Compound  Space group  Functional  Result
monoclinic F6SbY  Pm, no. 6  DFT-r2SCAN  optical dielectric constant 2.91; lowest Γ-point optical vibrational wavenumber 71 cm-1; maximum zone-center phonon frequency with LO-TO splitting 531 cm-1; average polar-mode frequency ⟨ω⟩ 83 cm-1
LiC2O2  C2/m  DFT-r2SCAN  optical dielectric constant 2.77; frequency of the lowest-lying optical mode 90 cm-1; maximum zone-center phonon frequency with LO-TO splitting 1850 cm-1; frequency of Li vibrating in phase with its periodic images 410 cm-1
RbLiPb2Te3  P-6m2  DFT-r2SCAN  optical dielectric constant 8.50
double perovskite La2MgO6Ti  -  DFT-r2SCAN  optical dielectric constant 4.81; lowest Γ-point optical vibrational wavenumber 86 cm-1; maximum zone-center phonon frequency with LO-TO splitting 711 cm-1; lowest polar phonon frequency 98 cm-1; birefringence Δn at zero frequency 0.28
tetragonal Br3I5Rb2Tl2  P4mm, no. 99  DFT-r2SCAN  optical dielectric constant 4.44; lowest Γ-point optical vibrational wavenumber 0 cm-1; maximum zone-center phonon frequency with LO-TO splitting 175 cm-1
ScBO3  C2/c  DFT-r2SCAN  optical dielectric constant 3.83; frequency of the lowest-lying optical mode 21 cm-1; maximum zone-center phonon frequency with LO-TO splitting 1247 cm-1
orthorhombic CuSe2TeThTl  Cmcm, no. 63  DFT-r2SCAN  optical dielectric constant 7.97
rhombohedral AlNa3O8P2  R3, no. 146  DFT-PBEsol  optical dielectric constant 2.61; lowest Γ-point optical vibrational wavenumber 35 cm-1; maximum zone-center phonon frequency with LO-TO splitting 1221 cm-1; dielectric factor 1/ε∞ − 1/ε0 in the Fröhlich coupling 0.268